Simulation summary

Task: estimate the HSE06 result for the Hf_Al–S_N complex in 2H-aluminium nitride (charge 0, spin 1, about C3v symmetry, nucleus: Al with 4 N at 1.84 to 1.91 Å, 3.2 Å from the atom with the most spin, mean of 6 alike) (remark: the isotropic part lacks core polarization).
Answer: smallest-magnitude principal component of A(²⁷Al) 1.16 MHz, aluminum-27 A-tensor principal value ranked second by magnitude 2.45 MHz and aluminum-27 A-tensor principal value with the largest magnitude 3.59 MHz

Task: estimate the HSE06 result for a Be_Al center in alpha-aluminum(III) oxide (charge 0, spin 1/2, about C1 symmetry, nucleus: Al with 6 O at 1.85 to 1.97 Å, 3.35 Å from the atom with the most spin) (remark: the isotropic part lacks core polarization).
Answer: smallest-magnitude principal component of A(²⁷Al) -3.77 MHz, aluminum-27 A-tensor principal value ranked second by magnitude -4.90 MHz and aluminum-27 A-tensor principal value with the largest magnitude -5.36 MHz